Calculated properties

| compound | symmetry | case | theory | energy of formation [eV per atom] | observed |
|---|---|---|---|---|---|
| orthorhombic ClK3O | Cmcm | - | r2SCAN | -1.57 | - |
| Li3PdH7 | R3m | - | r2SCAN | -0.21 | - |
| BaSb | P-6m2 | - | r²SCAN+rVV10 | -1.20 | - |
| monoclinic CrF5Sc | C2/c | - | r²SCAN+U+rVV10 | -3.56 | - |
| trigonal GeMgO6Te | P312 | - | r2SCAN | -1.79 | - |
| tetragonal Fe6GaGe | P4/mmm | - | r2SCAN | -0.10 | - |
| orthorhombic CaNi3ScSi4 | Cmcm | - | r2SCAN | -0.71 | - |
| triclinic CrMgO3 | P-1 | - | r²SCAN+U | -2.44 | - |
| MnMoO4·H2O | P-1 | - | r²SCAN+U+rVV10 | -1.71 | - |
| orthorhombic MnNa3O4 | Pmn21 | - | r2SCAN | -1.85 | - |
| tetragonal Ca2Cl5Cs | I4/mcm | - | r²SCAN+rVV10 | -2.69 | - |
| orthorhombic strontium hafnate | Pnma | - | HSE06 | -3.46 | formation enthalpy -426.26 kcal/mol (298 K) |
| trigonal LaN3Rb2Te2 | P-3m1 | - | r²SCAN+rVV10 | -0.96 | - |
| monoclinic VO(OH)2 (vanadyl hydroxide) | C2/c | - | r²SCAN+U+rVV10 | -1.78 | - |
| trigonal BaBr4Pb | P321 | - | r²SCAN+rVV10 | -1.79 | - |
| cubic LiB6 (lithium hexaboride) | Pm-3m | - | PBE | 0.02 | - |
| Ag5Pb2O6 | C2 | - | r2SCAN | -0.49 | - |
| cubic BFe4Zr8 | Fd-3m | - | PBEsol | -0.11 | - |
| monoclinic La2MgMnO6 | P21/c | - | r2SCAN | -3.19 | - |
| tetragonal LaVO4 (lanthanum vanadate) | P4/nbm | spin-paired calculation | PBE | -2.96 | - |
| monoclinic HgS2Se | C2 | - | r²SCAN+rVV10 | -0.07 | - |
| rhombohedral AgF3 (silver trifluoride) | R-3c | - | r²SCANh | -1.11 | - |
| monoclinic FeCr2S4 (iron chromium sulfide) | C2/m | - | PBE | -0.63 | FeCr2S4 (daubreelite, Fd-3m): formation enthalpy -566.8 kJ/mol, or -0.8392 eV/atom (298.15 K) |
| rhombohedral Be4Ni2PRu3 | R-3m | - | r2SCAN | -0.37 | - |
| tetragonal AsCaLa | I4/mmm | - | r²SCAN+rVV10 | -1.16 | - |
| rhombohedral F12LiNi3 | R3 | - | r²SCAN+U | -1.79 | - |
| tetragonal AlGe2Y2 | P4/mbm | - | PBE | -0.74 | - |
| orthorhombic InSrTe3Tl3 | Fmm2 | - | r²SCAN+rVV10 | -0.73 | - |
| hexagonal IK2LaO6 | P63/mmc | - | r2SCAN | -1.74 | - |
| tetragonal Cd3Pd2Y12 | I4/mmm | - | r2SCAN | -0.34 | - |
| triclinic I2Li2O8 | P1 | - | PBEsol | -0.76 | - |
| Sr4Al2Ti2O11 | I4/mmm | - | r2SCAN | -3.33 | - |